According to detailed balance with unit sticking on r2SCAN+rVV10//rev-vdW-DF2, AlH(CH3)F adsorbed on Al-terminated γ-TiAl(110) (remark: the same calculation in rev-vdW-DF2 missed its lab check on binding energies; the slab's lower magnetic state isn't used) has a log10 of the desorption rate constant in s⁻¹ at 200 °C of -4.7, a log10 of the desorption rate constant in s⁻¹ at 300 °C of -0.8 and a log10 of the desorption rate constant in s⁻¹ at 400 °C of 1.8. According to detailed balance with unit sticking on rev-vdW-DF2, adsorbed SiCl4 on the silicon-terminated (210) surface of HfSi (indexed with b < c < a) (remark: this method missed its lab check on binding energies) has a log10 of the desorption rate constant in s⁻¹ at 200 °C of 9.6, a log10 of the desorption rate constant in s⁻¹ at 300 °C of 10.6 and a log10 of the desorption rate constant in s⁻¹ at 400 °C of 11.3. At the detailed balance with unit sticking on optB88-vdW//rev-vdW-DF2 level, MoF6 adsorbed on the Mo (111) facet (remark: the same calculation in rev-vdW-DF2 missed its lab check on binding energies) shows a log10 of the desorption rate constant in s⁻¹ at 200 °C of -22.8, a log10 of the desorption rate constant in s⁻¹ at 300 °C of -16.4 and a log10 of the desorption rate constant in s⁻¹ at 400 °C of -12.0. At the detailed balance with unit sticking on optB88-vdW//rev-vdW-DF2 level, WCl5 adsorbed on the W (110) facet (remark: the same calculation in rev-vdW-DF2 missed its lab check on binding energies; some starts fell apart, so it may be short-lived) shows a log10 of the desorption rate constant in s⁻¹ at 200 °C of -40.0, a log10 of the desorption rate constant in s⁻¹ at 300 °C of -29.9 and a log10 of the desorption rate constant in s⁻¹ at 400 °C of -22.8. At the detailed balance with unit sticking on RPBE//rev-vdW-DF2 level, MoCl3 bound to the silicon-terminated (10-11) face of hexagonal-phase MoSi2 (remark: the same calculation in rev-vdW-DF2 missed its lab check on binding energies; the surface itself rearranges; some starts fell apart, so it may be short-lived) shows a log10 of the desorption rate constant in s⁻¹ at 200 °C of -2.5, a log10 of the desorption rate constant in s⁻¹ at 300 °C of 1.1 and a log10 of the desorption rate constant in s⁻¹ at 400 °C of 3.7. According to detailed balance with unit sticking on r2SCAN+rVV10//rev-vdW-DF2, CH3CHO adsorbed on Ru/Si-terminated CsCl-type RuSi(110) (remark: the same calculation in rev-vdW-DF2 missed its lab check on binding energies) has a log10 of the desorption rate constant in s⁻¹ at 200 °C of 10.0, a log10 of the desorption rate constant in s⁻¹ at 300 °C of 11.4 and a log10 of the desorption rate constant in s⁻¹ at 400 °C of 12.3. At the detailed balance with unit sticking on rev-vdW-DF2 level, BH2N(C(CH3)(NCH3))(CH3) adsorbed on Cu(111) (remark: this method missed its lab check on binding energies) shows a log10 of the desorption rate constant in s⁻¹ at 200 °C of 7.1, a log10 of the desorption rate constant in s⁻¹ at 300 °C of 9.2 and a log10 of the desorption rate constant in s⁻¹ at 400 °C of 10.6. According to detailed balance with unit sticking on optB88-vdW//rev-vdW-DF2, SiCl2 on a C54 TiSi2(131) surface terminated by both Si and Ti atoms (indexed with a < b < c) (remark: the same calculation in rev-vdW-DF2 missed its lab check on binding energies; some starts fell apart, so it may be short-lived) has a log10 of the desorption rate constant in s⁻¹ at 200 °C of -17.4, a log10 of the desorption rate constant in s⁻¹ at 300 °C of -11.4 and a log10 of the desorption rate constant in s⁻¹ at 400 °C of -7.2. According to detailed balance with unit sticking on rev-vdW-DF2, Mo(C6H6)2 adsorbed on Mo/N-terminated β-Mo2N(001) (remark: this method missed its lab check on binding energies) has a log10 of the desorption rate constant in s⁻¹ at 200 °C of -1.3, a log10 of the desorption rate constant in s⁻¹ at 300 °C of 1.9 and a log10 of the desorption rate constant in s⁻¹ at 400 °C of 4.2. According to detailed balance with unit sticking on RPBE//rev-vdW-DF2, CpH adsorbed on Rh(111) (remark: the same calculation in rev-vdW-DF2 missed its lab check on binding energies) has a log10 of the desorption rate constant in s⁻¹ at 200 °C of 9.9, a log10 of the desorption rate constant in s⁻¹ at 300 °C of 11.3 and a log10 of the desorption rate constant in s⁻¹ at 400 °C of 12.2. According to detailed balance with unit sticking on r2SCAN+rVV10//rev-vdW-DF2, Zn(C2H5)Cl adsorbed on Ir(111) (remark: the same calculation in rev-vdW-DF2 missed its lab check on binding energies; a bond is so stretched that an adsorbate may be little more than its pieces; some starts fell apart, so it may be short-lived) has a log10 of the desorption rate constant in s⁻¹ at 200 °C of -4.3, a log10 of the desorption rate constant in s⁻¹ at 300 °C of -0.8 and a log10 of the desorption rate constant in s⁻¹ at 400 °C of 1.6. According to detailed balance with unit sticking on optB88-vdW//rev-vdW-DF2, CH3CCH(ads) on CoSi2(111) with Si termination (remark: the same calculation in rev-vdW-DF2 missed its lab check on binding energies) has a log10 of the desorption rate constant in s⁻¹ at 200 °C of -5.6, a log10 of the desorption rate constant in s⁻¹ at 300 °C of -1.5 and a log10 of the desorption rate constant in s⁻¹ at 400 °C of 1.4. At the detailed balance with unit sticking on r2SCAN+rVV10//rev-vdW-DF2 level, SiH3N(C(CH3)(NCH3))(CH3) adsorbed on Sc/Si-terminated ScSi(010) (axes c < a < b) (remark: the same calculation in rev-vdW-DF2 missed its lab check on binding energies) shows a log10 of the desorption rate constant in s⁻¹ at 200 °C of -6.4, a log10 of the desorption rate constant in s⁻¹ at 300 °C of -1.7 and a log10 of the desorption rate constant in s⁻¹ at 400 °C of 1.5. At the detailed balance with unit sticking on rev-vdW-DF2 level, CH3CH2CH2CH3 adsorbed on Ni(111) (remark: this method missed its lab check on binding energies) shows a log10 of the desorption rate constant in s⁻¹ at 200 °C of 10.9, a log10 of the desorption rate constant in s⁻¹ at 300 °C of 11.7 and a log10 of the desorption rate constant in s⁻¹ at 400 °C of 12.2. At the detailed balance with unit sticking on r2SCAN+rVV10//rev-vdW-DF2 level, Ru(cymene)(chd) adsorbed on Ru(10-15) (chd: 1,3-cyclohexadiene, cymene: p-cymene) (remark: the same calculation in rev-vdW-DF2 missed its lab check on binding energies) shows a log10 of the desorption rate constant in s⁻¹ at 200 °C of -49.8, a log10 of the desorption rate constant in s⁻¹ at 300 °C of -37.7 and a log10 of the desorption rate constant in s⁻¹ at 400 °C of -29.3. According to detailed balance with unit sticking on r2SCAN+rVV10//rev-vdW-DF2, Al(CH3)2F adsorbed on Al/Ir-terminated IrAl(110) (remark: the same calculation in rev-vdW-DF2 missed its lab check on binding energies) has a log10 of the desorption rate constant in s⁻¹ at 200 °C of -6.1, a log10 of the desorption rate constant in s⁻¹ at 300 °C of -1.8 and a log10 of the desorption rate constant in s⁻¹ at 400 °C of 1.2. According to detailed balance with unit sticking on optB88-vdW//rev-vdW-DF2, CH3F adsorbed on the Co (0001) facet (remark: the same calculation in rev-vdW-DF2 missed its lab check on binding energies) has a log10 of the desorption rate constant in s⁻¹ at 200 °C of 11.8, a log10 of the desorption rate constant in s⁻¹ at 300 °C of 12.1 and a log10 of the desorption rate constant in s⁻¹ at 400 °C of 12.3. At the detailed balance with unit sticking on rev-vdW-DF2 level, CH3CH2CH3(ads) on Mo3Si(110) with Si termination (remark: this method missed its lab check on binding energies) shows a log10 of the desorption rate constant in s⁻¹ at 200 °C of 11.7, a log10 of the desorption rate constant in s⁻¹ at 300 °C of 12.3 and a log10 of the desorption rate constant in s⁻¹ at 400 °C of 12.6. According to detailed balance with unit sticking on rev-vdW-DF2, SiI2 on the Si-terminated IrSi(011) surface (axes b < a < c) (remark: this method missed its lab check on binding energies) has a log10 of the desorption rate constant in s⁻¹ at 200 °C of -17.0, a log10 of the desorption rate constant in s⁻¹ at 300 °C of -11.0 and a log10 of the desorption rate constant in s⁻¹ at 400 °C of -6.8. According to detailed balance with unit sticking on optB88-vdW//rev-vdW-DF2, SiI2 on Si/Ti-terminated Ti5Si3(0001) (remark: the same calculation in rev-vdW-DF2 missed its lab check on binding energies; the program warned about an electronic state; some starts fell apart, so it may be short-lived) has a log10 of the desorption rate constant in s⁻¹ at 200 °C of -22.9, a log10 of the desorption rate constant in s⁻¹ at 300 °C of -15.9 and a log10 of the desorption rate constant in s⁻¹ at 400 °C of -11.0. At the detailed balance with unit sticking on RPBE//rev-vdW-DF2 level, MoO2Cl adsorbed on Si-terminated Mo5Si3(110) (remark: the same calculation in rev-vdW-DF2 missed its lab check on binding energies) shows a log10 of the desorption rate constant in s⁻¹ at 200 °C of -5.9, a log10 of the desorption rate constant in s⁻¹ at 300 °C of -1.5 and a log10 of the desorption rate constant in s⁻¹ at 400 °C of 1.6. According to detailed balance with unit sticking on rev-vdW-DF2, AlBr2Cl(ads) on Al3Ti(110) with Al termination (remark: this method missed its lab check on binding energies) has a log10 of the desorption rate constant in s⁻¹ at 200 °C of -5.1, a log10 of the desorption rate constant in s⁻¹ at 300 °C of -1.3 and a log10 of the desorption rate constant in s⁻¹ at 400 °C of 1.4. At the detailed balance with unit sticking on rev-vdW-DF2 level, CH3CH(CH3)CH3 adsorbed on the Al-terminated θ-CuAl2(001) surface (remark: this method missed its lab check on binding energies) shows a log10 of the desorption rate constant in s⁻¹ at 200 °C of 11.8, a log10 of the desorption rate constant in s⁻¹ at 300 °C of 12.3 and a log10 of the desorption rate constant in s⁻¹ at 400 °C of 12.6. According to detailed balance with unit sticking on optB88-vdW//rev-vdW-DF2, Al(CH3CH(CH2)CH3)F2* on Al/Co-terminated CoAl(110) (remark: the same calculation in rev-vdW-DF2 missed its lab check on binding energies) has a log10 of the desorption rate constant in s⁻¹ at 200 °C of -2.7, a log10 of the desorption rate constant in s⁻¹ at 300 °C of 0.9 and a log10 of the desorption rate constant in s⁻¹ at 400 °C of 3.5. At the detailed balance with unit sticking on rev-vdW-DF2 level, SiF3N(CH3)2 on the Si-terminated PtSi(011) surface (axes b < a < c) (remark: this method missed its lab check on binding energies) shows a log10 of the desorption rate constant in s⁻¹ at 200 °C of 10.4, a log10 of the desorption rate constant in s⁻¹ at 300 °C of 11.7 and a log10 of the desorption rate constant in s⁻¹ at 400 °C of 12.6. According to detailed balance with unit sticking on RPBE//rev-vdW-DF2, HfCl3 on Hf/N-terminated HfN(100) (remark: the same calculation in rev-vdW-DF2 missed its lab check on binding energies) has a log10 of the desorption rate constant in s⁻¹ at 200 °C of -8.0, a log10 of the desorption rate constant in s⁻¹ at 300 °C of -3.4 and a log10 of the desorption rate constant in s⁻¹ at 400 °C of -0.3. At the detailed balance with unit sticking on r2SCAN+rVV10//rev-vdW-DF2 level, cyclo[C(CHCH3)CHCHCHCH] on Ni-terminated δ-Ni2Si(100) (axes b < a < c) (remark: the same calculation in rev-vdW-DF2 missed its lab check on binding energies) shows a log10 of the desorption rate constant in s⁻¹ at 200 °C of -12.9, a log10 of the desorption rate constant in s⁻¹ at 300 °C of -7.4 and a log10 of the desorption rate constant in s⁻¹ at 400 °C of -3.6. At the detailed balance with unit sticking on rev-vdW-DF2 level, chd adsorbed on N/Ti-terminated TiN(100) (chd: 1,3-cyclohexadiene) (remark: this method missed its lab check on binding energies) shows a log10 of the desorption rate constant in s⁻¹ at 200 °C of 8.9, a log10 of the desorption rate constant in s⁻¹ at 300 °C of 10.3 and a log10 of the desorption rate constant in s⁻¹ at 400 °C of 11.2. At the detailed balance with unit sticking on r2SCAN+rVV10//rev-vdW-DF2 level, SiHF3 adsorbed on Si-terminated tetragonal WSi2(112) (remark: the same calculation in rev-vdW-DF2 missed its lab check on binding energies) shows a log10 of the desorption rate constant in s⁻¹ at 200 °C of 12.8, a log10 of the desorption rate constant in s⁻¹ at 300 °C of 13.1 and a log10 of the desorption rate constant in s⁻¹ at 400 °C of 13.3. According to detailed balance with unit sticking on rev-vdW-DF2, HMe-amd adsorbed on Al/Sc-terminated Al3Sc(111) (HMe-amd: N,N'-dimethylacetamidine) (remark: this method missed its lab check on binding energies) has a log10 of the desorption rate constant in s⁻¹ at 200 °C of 1.7, a log10 of the desorption rate constant in s⁻¹ at 300 °C of 4.8 and a log10 of the desorption rate constant in s⁻¹ at 400 °C of 6.9. At the detailed balance with unit sticking on optB88-vdW//rev-vdW-DF2 level, Al(dmap)I2 adsorbed on Al/Ni-terminated NiAl(110) (dmap: 1-dimethylamino-2-propoxide) (remark: the same calculation in rev-vdW-DF2 missed its lab check on binding energies; a bond is so stretched that an adsorbate may be little more than its pieces; some starts fell apart, so it may be short-lived) shows a log10 of the desorption rate constant in s⁻¹ at 200 °C of 0.7, a log10 of the desorption rate constant in s⁻¹ at 300 °C of 3.8 and a log10 of the desorption rate constant in s⁻¹ at 400 °C of 6.0. At the detailed balance with unit sticking on optB88-vdW//rev-vdW-DF2 level, SiI3N(CH3)2 adsorbed on Si-terminated NbSi2(10-12) (remark: the same calculation in rev-vdW-DF2 missed its lab check on binding energies) shows a log10 of the desorption rate constant in s⁻¹ at 200 °C of 8.0, a log10 of the desorption rate constant in s⁻¹ at 300 °C of 9.9 and a log10 of the desorption rate constant in s⁻¹ at 400 °C of 11.2.